Simulation summary

- NiCu (I41/amd): r²SCAN (remark: doubtful: it includes the strain energy of another functional's geometry) formation energy 0.09 eV/atom
- NaSn2AsBr2 (P-6m2): SevenNet-l3i5 (machine-learned potential) formation energy -0.72 eV/atom
- ordered Mg0.5Hg0.5Br2, 2D form: SevenNet-l3i5 (machine-learned potential) formation energy -1.05 eV/atom
- ordered In0.125Ga0.875Se (P3m1): SevenNet-0+D3(BJ) (machine-learned potential) formation energy -0.56 eV/atom
- HgCdSeTe (Pmm2): SCAN (remark: doubtful: it includes the strain energy of another functional's geometry) formation energy -0.37 eV/atom
- Pb2AlPd3Cl2 (Imm2): PET-OMat-S (machine-learned potential) (remark: doubtful: it includes the strain energy of another functional's geometry) formation energy -0.41 eV/atom
- Hg6TeS2Se3 (Cm): r²SCAN (remark: doubtful: it includes the strain energy of another functional's geometry) formation energy -0.10 eV/atom
- Pd7Ti4Ge6 (Im-3m): PBE (remark: doubtful: it includes the strain energy of another functional's geometry) formation energy -0.48 eV/atom